## amorphous HfO2 with 6.7 OH per nm², reaction O-H* + ZrCp(NMe2)3 → O-Zr(C5H5)(NMe2)2* + HNMe2 (ZrCp(NMe2)3 = (cyclopentadienyl)tris(dimethylamido)zirconium) at a full inhibitor layer of aniline (bound by aniline + OH* → C6H6N* + H2O; 4.2 per nm²), 1.19 nm² cell
r2SCAN+rVV10 results
remark: not checked against measurements; a surface atom is drawn up, over an unknown barrier; one patch of a glass that a learned potential made
ΔE, separated reactants → adsorbed products: 1.07 eV
net reaction energy with reactants and products at infinite separation: 0.85 eV